Simulation summary

According to r2SCAN+rVV10, a vacuum-separated HfO2 (001) slab containing 6 cation layers and constructed from the monoclinic structure (space group P21/c) (pristine surfaces, ε_biaxial = +1.5%) (remark: not checked against measurements) has a mean bond length in cation layer 1 (counted from the surface, mean of both faces) of 2.061 Å, a mean bond length in cation layer 2 (counted from the surface, mean of both faces) of 2.124 Å and a mean bond length in cation layer 3 (counted from the surface, mean of both faces) of 2.133 Å.
According to scalar-relativistic CCSD(T), the H + Na system (two neutral atoms in free space) (lowest-energy electronic solution found, vs. two non-interacting atoms) (remark: not checked against measurements) has an interaction energy (0.05 Å apart) of 2338.1 eV, an interaction energy (0.07 Å apart) of 1510.1 eV, an interaction energy (0.1 Å apart) of 919.4 eV, an interaction energy (0.125 Å apart) of 656.4 eV, an interaction energy (0.15 Å apart) of 487.5 eV and an interaction energy (0.2 Å apart) of 288.7 eV.
At the RPBE//rev-vdW-DF2 level, the reaction CH3C* → CH3* + C* on Ir(111) (remark: not checked against measurements) shows a reaction energy (each species adsorbed separately) of 1.07 eV.
According to r2SCAN ΔSCF on r2SCAN+rVV10 geometries, an O atom (bonded to C) of intact adsorbed CO on amorphous Al2O3 with 7.2 F atoms/nm² (adsorbed at an areal density of 0.90/nm²) (remark: its lab check passed, but had no case like this; one small patch, and a learned potential made the glass; the surface is metastable, as it has a lower form) has an initial-state part of the O 1s shift (relative to the substrate's own line) of 4.06 eV.
According to ωB97M-V//ωB97X-D3(BJ), the gas-phase dissociative electron attachment e⁻ + SnMeCl3 → SnCl3⁻ + CH3 (remark: not checked against measurements) has a thermochemical threshold energy at 0 K of -1.17 eV.
At the PBE0-D3(BJ) level, the gas-phase reaction HfEt2 → HfEt + Et shows a Hf-C distance to the leaving ligand in the reactant of 2.164 Å, a total Wiberg-Mayer bond order to the leaving ligand of 0.91, a relaxed force constant of the bond that breaks of 194 N/m, a Bader charge on the leaving ligand in the reactant of -0.57 e and an electronic dissociation energy to unrelaxed fragments of 328 kJ/mol.
At the rev-vdW-DF2 level, Al(CH3)ClI adsorbed on Al-terminated Al3Ta(110) (remark: this method missed its lab check on binding energies) shows a harmonic free energy of adsorption at 10 Pa (200 °C) of -0.73 eV, a harmonic free energy of adsorption at 10 Pa (300 °C) of -0.45 eV and a harmonic free energy of adsorption at 10 Pa (400 °C) of -0.18 eV.
At the RPBE//rev-vdW-DF2 level, CH3CCC(CH3)O adsorbed on Al-terminated RuAl(100) (remark: the same calculation in rev-vdW-DF2 missed its lab check on binding energies) shows a harmonic free energy of adsorption at 10 Pa (200 °C) of -0.42 eV, a harmonic free energy of adsorption at 10 Pa (300 °C) of -0.12 eV and a harmonic free energy of adsorption at 10 Pa (400 °C) of 0.18 eV.
According to ωB97X-D3(BJ), the gas-phase reaction of Pt(CH3)2 with N2H4 giving the oxidative-addition product Pt(CH3)2(NH2)2 has a N-N distance (broken bond, in the product) of 3.65 Å, a N-N Mayer bond order (broken bond, in the product) of 0.12, a Pt-N distance (new bond in the product) of 1.93 Å, a Pt-N Mayer bond order (new bond in the product) of 0.99 and a Hirshfeld charge on the Pt in the product of 0.49 e.
At the r2SCAN+rVV10//rev-vdW-DF2 level, the surface reaction MoO((CH3)3CN)(ads) → Mo((CH3)3CN)(ads) + O(ads) on Mo(111) (remark: this method puts whole depositions too far uphill) shows a reaction energy (each species adsorbed separately) of 0.71 eV.
At the r2SCAN+rVV10 level, Al/Ta co-substituted rutile TiO2 (1 Al and 1 Ta per 8 f.u., each replacing one Ti) (most stable configuration found, (101)-oriented film pseudomorphic on MoO2, P1 symmetry, axes of the ideal rutile cell) (remark: not checked against measurements; for one orientation of the dopants; the cell is polar, so this may be a frozen ferroelectric's response; undoped rutile TiO2 comes out much too soft; includes local shifts around the defects) shows an ionic polarization from formal charges of 4.9 μC/cm².
At the r2SCAN level, an O atom (bonded to 1 In and 2 Zn; 2.81 Å from the defect) at an O vacancy (charge +2; the missing O was bonded to 3 In; nearest metals In at 2.4 Å, In at 2.6 Å, In at 2.9 Å, Zn at 3.1 Å and In at 4.0 Å) in low-density a-InGaZnO4 (ρ = 4.75 g/cm³) (remark: such values missed their lab check; a learned potential made the glass) shows a quadrupole coupling C_Q of ¹⁷O of 6.56 MHz and a field-gradient asymmetry η of 0.30.
According to rev-vdW-DF2, H incorporated interstitially just under the mixed Al–Ir termination of IrAl(110) (H coverage 9.8 atoms/nm² (5 per cell), most weakly bound atom at its most stable site 2.15–4.3 Å below the surface, the rest staying adsorbed) has a height of H above the clean surface's top atoms of -2.98 Å, a distance from H to the nearest Ir of 1.69 Å, a distance from H to the nearest Al of 1.93 Å, a distance from H to the nearest other H of the layer of 4.37 Å and a Bader charge of H of -0.35 e.
According to HSE06 ΔSCF on r2SCAN+rVV10 geometries, a Hf atom (bonded to 4 F, and to 2 N of the surface) of intact adsorbed HfF4 on amorphous Si3N4 with 4.3 NH2 and 4.3 NH per nm² (coverage 0.86 per nm²) (remark: its lab check passed, but had no case like this; one small patch, and a learned potential made the glass; the surface is metastable, as it has a lower form; its calibration, in a metal, may not carry over; less sure for a transition metal in a compound) has a core-level Hf 4f7/2 binding energy (from the vacuum level of the adsorbate-free surface, calibrated to one measured line) of 21.22 eV.
According to HSE06+rVV10 on r2SCAN+rVV10 geometries, one Pd atom on free-standing monolayer 1H-MoS2 with two neighbouring S vacancies in the upper face (where it lands from above, in a periodic sheet of 79 atoms) has a highest filled level relative to the vacuum (on the atom's side) of -6.20 eV and a lowest empty level relative to the vacuum (on the atom's side) of -4.61 eV.
At the ωB97X-D3(BJ) level, gaseous AlMe3(NMe3)⁺ (doublet, cation of: trimethyl(trimethylamine)aluminium) shows a shortest Al-C distance (center to ligand) of 1.937 Å, a longest Al-C distance (center to ligand) of 2.352 Å, a Al-N distance of 1.989 Å, a smallest C-Al-C angle of 97 degrees, a largest C-Al-C angle of 132 degrees and a smallest C-Al-N angle of 102 degrees.